Simulation summary

When UO2 (Fm-3m) is measured, the band gap is 2.3 eV. Calculations on cubic UO$_2$ (space group Fm$\bar{3}$m, cubic) (on the r2SCAN+U structure) with CAM-B3LYP yield a calculated band gap E$_g$ of 6.0 eV.
When NdTe2 (P4/nmm) is measured, the band gap is 0.48 eV. With r2SCAN0, we obtain for tetragonal NdTe$_2$ (space group P4/nmm, tetragonal) (remark: 4f levels left out) a calculated band gap E$_g$ of 0.0 eV.